We ran r²SCAN on h-ZrRuP in P-62m and found that its volumetric mass density is 8.12 g/cm3, its energy above the convex hull of competing phases is 17 meV per atom, its cohesive energy (E_coh) is 6.33 eV/atom and its electronic DOS g(E_F) is 0.76 per eV per atom. We ran vdW-DF3-opt2 on rhombohedral Li4AgH3 in R-3m, no. 166 and found that its volumetric mass density is 2.86 g/cm3, its energy above the convex hull of competing phases is 36 meV per atom and its electronic DOS g(E_F) is 0.10 per eV per atom. We ran r²SCAN on rhombohedral Sn4As3 in R-3m, no. 166 and found that its volumetric mass density is 6.54 g/cm3, its energy above the convex hull of competing phases is 11 meV per atom, its cohesive energy (E_coh) is 3.12 eV/atom and its electronic DOS g(E_F) is 0.33 per eV per atom. We ran r²SCAN on trigonal Sc2C (discandium carbide) in P-3m1, no. 164 and found that its volumetric mass density is 3.12 g/cm3 and its electronic DOS g(E_F) is 0.68 per eV per atom. When tetragonal In2SeS2 in I41md, no. 109 is calculated with r²SCAN+rVV10, the volumetric mass density is 4.10 g/cm3, the energy above the convex hull of competing phases is 70 meV per atom and the cohesive energy (E_coh) is 3.50 eV/atom. When RbTaF6 in R-3 is calculated with r²SCAN, the volumetric mass density is 4.86 g/cm3, the energy above the convex hull of competing phases is -58 meV per atom and the cohesive energy (E_coh) is 5.27 eV/atom. We ran r²SCAN on YbNiAl in P-62m and found that its volumetric mass density is 8.18 g/cm3, its energy above the convex hull of competing phases is 33 meV per atom, its cohesive energy (E_coh) is 3.90 eV/atom and its electronic DOS g(E_F) is 1.10 per eV per atom. We ran PBEsol on tetragonal CaTc2Si2 in I4/mmm, no. 139 and found that its volumetric mass density is 5.72 g/cm3 and its electronic DOS g(E_F) is 0.70 per eV per atom. When zinc blende table salt is calculated with r²SCAN+rVV10, the volumetric mass density is 1.68 g/cm3, the energy above the convex hull of competing phases is 137 meV per atom and the cohesive energy (E_coh) is 3.23 eV/atom. Experiment gives NaCl (Fm-3m) a density of 2.165 g/cm³ (printed as relative density). Experiment gives NaCl (rock-salt, Fm-3m) a cohesive energy of 3.25 eV per atom. When NaSc4Se5 in R3m is calculated with r²SCAN+rVV10, the volumetric mass density is 4.67 g/cm3, the energy above the convex hull of competing phases is 26 meV per atom, the cohesive energy (E_coh) is 4.98 eV/atom and the electronic DOS g(E_F) is 0.52 per eV per atom. We ran r²SCAN on trigonal BaInGaH in P3m1, no. 156 and found that its volumetric mass density is 5.65 g/cm3, its energy above the convex hull of competing phases is 115 meV per atom, its cohesive energy (E_coh) is 2.88 eV/atom and its electronic DOS g(E_F) is 0.35 per eV per atom. When CuAsO3 in R3c (no spin) is calculated with r²SCAN, the volumetric mass density is 5.65 g/cm3, the cohesive energy (E_coh) is 3.89 eV/atom and the electronic DOS g(E_F) is 0.187 per eV per atom. When trigonal KYGe4 in P-3m1, no. 164 is calculated with r²SCAN, the volumetric mass density is 4.69 g/cm3, the cohesive energy (E_coh) is 3.84 eV/atom and the electronic DOS g(E_F) is 0.107 per eV per atom. We ran optB86b-vdW on AuGeAs in Cc and found that its volumetric mass density is 8.78 g/cm3 and its electronic DOS g(E_F) is 0.008 per eV per atom. When AgZn2AlO4 in I-42m is calculated with r²SCAN, the volumetric mass density is 5.65 g/cm3 and the cohesive energy (E_coh) is 4.41 eV/atom. When HoTiTaO6 in Pna21 is calculated with r²SCAN, the volumetric mass density is 7.81 g/cm3 and the energy above the convex hull of competing phases is -8 meV per atom.